Calculated properties

[r2SCAN+rVV10] amorphous Hf₂Si₂O₅N₂ network, reaction Hf-N + NH3 → Hf-NH2 + H-N of one molecule with one Hf-N bond, at one 2.01 Å bond picked for a low transition state and for a low product, with the attacked Hf bonded to 4 O and 2 N, and the leaving N to 2 Si and 1 Hf at angles of 121° and 138° to the bond, in the product (remark: a learned potential made the glass; other bonds change too; the attacked bond doesn't fully break): interatomic distance from the attacked Hf center to the leaving-group N = 2.24 Å, interatomic distance from the attacked Hf center to the N of the reacting molecule = 2.27 Å, distance between the N of the molecule and the transferred H = 3.84 Å, N···H distance (leaving atom to transferred atom) = 1.03 Å